DFT results

crystal & symmetry & case & functional & remark & result & lab value \\
\hline
Nb2CN & R-3m & (11-20) surface, 6.3 Å film & PBEsol & - & density of states within about 0.2 eV of the Fermi level 0.560 states/eV per atom & - \\
ordered PbS$_{0.8}$Se$_{0.2}$ & I4/mmm & - & RPBE & doubtful: the gap is so narrow that the bands may be inverted & mean electron mass 0.12 m_e & - \\
InBP$_{2}$ & R3m & (11$\bar{2}$0) surface plane, 3.6 Å thin film & PBE & doubtful: it includes the strain energy of another functional's geometry & surface energy 0.08 J/m2 & - \\
rock-salt PbTe & - & (110) surface plane, 9.3 Å thin film & revPBE & doubtful: it includes the strain energy of another functional's geometry & surface energy 0.12 J/m2 & - \\
B-phase VO$_{2}$ & - & (100) surface plane, 11.5 Å thin film & r2SCAN & - & work function 4.92 eV & VO2 (P21/c): work function = 4.81 eV \\
alpha-MgCl$_{2}$ & - & sheet, 1L & r2SCAN+D3(BJ) & - & cleavage energy 0.20 J/m2 & - \\
HgSnSeTe & R3m & - & PBEsol+D3 & doubtful & density of states within about 0.2 eV of the Fermi level 0.176 states/eV per atom & - \\
YScP2O8 & I-4m2 & - & PBE & - & calculated band gap 4.37 eV & - \\